Simulation summary

## (1 1 0)-oriented Ru2NiCu surface in P4/mmm, tetragonal, 5.4 Å film
r2SCAN results
N(E) within ~0.2 eV of EF: 1.496 states/eV per atom

## ordered Mg2.5Cd0.5Ga in Amm2, orthorhombic
LDA results
N(E) within ~0.4 eV of EF: 0.331 states/eV per atom

## (1 1 0)-oriented RuPt8 surface in I4/mmm, tetragonal, 17.6 Å film
HISS results
WF: 5.76 eV

## (1 0 0)-oriented CsK2OsO4 surface in I-4m2, tetragonal, 6.4 Å film
r2SCAN results
VBM depth below vacuum: 2.76 eV